First-principles data

According to DFT-r2SCAN, interstitial O at the (8 -9 1 12)/(3 2 -5 -18) asymmetric grain boundary (64°) of hcp Ru (site ranked 116 of 159 from the most stable by a learned potential, 0.8 solute atoms per nm²) (remark: not checked against measurements) has a segregation energy vs. lowest-energy bulk site in Ru (E_seg < 0: bound) of -0.55 eV.